Computed values

Q: What does ωB97M-V/C-PCM//B3LYP-D4 with no outer waters give for the exchange equilibrium [TiOF2(OH)2]^2- + HF <=> [TiOF3(OH)]^2- + H2O in aqueous medium (remark: not checked against measurements, and ωB97M-V/SMD's mean absolute error on binding constants is 8.1 log units)?
A: The log10 equilibrium constant (25 °C) is 13.1.

Task: estimate the r²SCAN-D4/SMD//B3LYP-D4 with 12 explicit outer waters result for the reaction [Hf(OH)6]²⁻ + C2H2O4 ⇌ [Hf(C2O4)(OH)4]²⁻ + 2 H2O in aqueous solution (ligand, in any protonation state: oxalate) (remark: not checked against measurements, and ωB97M-V/SMD's mean absolute error on binding constants is 1.8 log units; a structure keeps a stray imaginary mode).
Answer: log10 equilibrium constant (25 °C) 14.1

Q: What does DLPNO-CCSD(T)/CBS//B3LYP-D4 plus ωB97M-V/SMD solvation with no outer waters give for the aqueous-phase ligand exchange between [As(OH)3] and H3PO4 yielding [As(H2PO4)(OH)2] + H2O (ligand, in any protonation state: phosphate) (remark: not checked against measurements, and ωB97M-V/SMD's mean absolute error on binding constants is 8.1 log units)?
A: The log10 equilibrium constant (25 °C) is 0.5.

Q: What does LC-ωPBE-D3(BJ)/SMD//B3LYP-D4 with no outer waters give for the aqueous complexation of [Hf(OH)2(H2O)6]²⁺ by NH2OH yielding [Hf(NH2O)(OH)(H2O)5]²⁺ + 2 H2O (ligand, in any protonation state: hydroxylamine) (remark: not checked against measurements, and ωB97M-V/SMD's mean absolute error on binding constants is 8.1 log units)?
A: The log10 equilibrium constant (25 °C) is 7.6.

Q: What does ωB97M-V/SMD//B3LYP-D4 with 12 explicit outer waters give for Hf(OH)4(H2O)2(aq) + H⁺ + H2NSO3⁻ = Hf(H2NSO3)(OH)3(H2O)2(aq) + H2O (ligand, in any protonation state: sulfamate) (remark: not checked against measurements, and ωB97M-V/SMD's mean absolute error on binding constants is 1.8 log units)?
A: The log10 equilibrium constant (25 °C) is 4.3 and the standard-state reaction Gibbs free energy (25 °C) is -24.8 kJ mol⁻¹.

Q: What does LC-ωPBE-D3(BJ)/SMD//B3LYP-D4 with no outer waters give for the aqueous equilibrium [SnF3(OH)(H2O)2] + HF ⇌ [SnF4(H2O)2] + H2O (remark: not checked against measurements, and ωB97M-V/SMD's mean absolute error on binding constants is 8.1 log units)?
A: The log10 equilibrium constant (25 °C) is 6.2.

Q: What does ωB97M-V/C-PCM//B3LYP-D4 with no outer waters give for the aqueous equilibrium [WO3(OH)]⁻ + HF + H2O ⇌ [WO2F(OH)2(H2O)]⁻ (remark: not checked against measurements, and ωB97M-V/SMD's mean absolute error on binding constants is 8.1 log units)?
A: The log10 equilibrium constant (25 °C) is 8.1.

Q: What does DLPNO-CCSD(T)/CBS//B3LYP-D4 plus ωB97M-V/SMD solvation with no outer waters give for the formation of [Si(C6H6O7)(OH)3]⁻ and H2O from [SiO(OH)3]⁻ and C6H8O7 in aqueous media (ligand, in any protonation state: citrate) (remark: not checked against measurements, and ωB97M-V/SMD's mean absolute error on binding constants is 8.1 log units)?
A: The log10 equilibrium constant (25 °C) is 10.4.

Task: estimate the ωB97M-V/SMD//B3LYP-D4 with 12 explicit outer waters plus a DLPNO-CCSD(T) correction found without them result for the formation of [VO2(H3SiO4)(OH)]⁻ and H2O from [VO2(OH)2]⁻ and H4SiO4 in aqueous media (ligand, in any protonation state: silicate) (remark: not checked against measurements, and ωB97M-V/SMD's mean absolute error on binding constants is 1.8 log units; a large T1 diagnostic).
Answer: log10 equilibrium constant (25 °C) 2.8

Task: estimate the ωB97M-V/SMD//B3LYP-D4 with 12 explicit outer waters result for the formation of [WOF5]⁻ and H2O from [WOF4(OH)]⁻ and HF in aqueous media (remark: not checked against measurements, and ωB97M-V/SMD's mean absolute error on binding constants is 1.8 log units).
Answer: log10 equilibrium constant (25 °C) 0.6 and standard-state reaction Gibbs free energy (25 °C) -3.2 kJ mol⁻¹

Q: What does ωB97M-V/SMD//B3LYP-D4 with 12 explicit outer waters plus a DLPNO-CCSD(T) correction found without them give for the aqueous-phase ligand exchange between [Sb(OH)3] and C5H8O2 yielding [Sb(C5H7O2)(OH)2] + H2O (ligand, in any protonation state: acetylacetonate) (remark: not checked against measurements, and ωB97M-V/SMD's mean absolute error on binding constants is 1.8 log units)?
A: The log10 equilibrium constant (25 °C) is -3.6.

Q: What does r²SCAN-D4/SMD//B3LYP-D4 with 12 explicit outer waters give for [AsCl(OH)2](aq) + H⁺(aq) + Cl⁻(aq) = [AsCl2(OH)](aq) + H2O (remark: not checked against measurements, and ωB97M-V/SMD's mean absolute error on binding constants is 1.8 log units)?
A: The log10 equilibrium constant (25 °C) is -7.1.

Task: estimate the r²SCAN-D4/SMD//B3LYP-D4 with 12 explicit outer waters result for the formation of [CrOF5]⁻ and H2O from [CrOF4(OH)]⁻ and HF in aqueous media (remark: not checked against measurements, and ωB97M-V/SMD's mean absolute error on binding constants is 1.8 log units; a relaxation didn't converge; a species often fell apart among outer waters).
Answer: log10 equilibrium constant (25 °C) -4.3

Q: What does DLPNO-CCSD(T)/CBS//B3LYP-D4 plus ωB97M-V/SMD solvation with no outer waters and a literature proton hydration energy give for [As(OH)3](aq) + H⁺(aq) + Cl⁻(aq) = [AsCl(OH)2](aq) + H2O (remark: not checked against measurements, and ωB97M-V/SMD's mean absolute error on binding constants is 8.1 log units)?
A: The log10 equilibrium constant (25 °C) is 4.9.

Task: estimate the ωB97M-V/C-PCM//B3LYP-D4 with no outer waters result for the ligand exchange [Sn(OH)4(H2O)2] + C6H6O2 → [Sn(C6H4O2)(OH)2(H2O)2] + 2 H2O in water (ligand, in any protonation state: catecholate) (remark: not checked against measurements, and ωB97M-V/SMD's mean absolute error on binding constants is 8.1 log units).
Answer: log10 equilibrium constant (25 °C) 4.5

Q: What does ωB97M-V/C-PCM//B3LYP-D4 with no outer waters give for the aqueous equilibrium [Ge(OH)6]²⁻ + C6H8O7 ⇌ [Ge(C6H4O7)(OH)2(H2O)]²⁻ + 3 H2O (ligand, in any protonation state: citrate) (remark: not checked against measurements, and ωB97M-V/SMD's mean absolute error on binding constants is 8.1 log units)?
A: The log10 equilibrium constant (25 °C) is 31.8.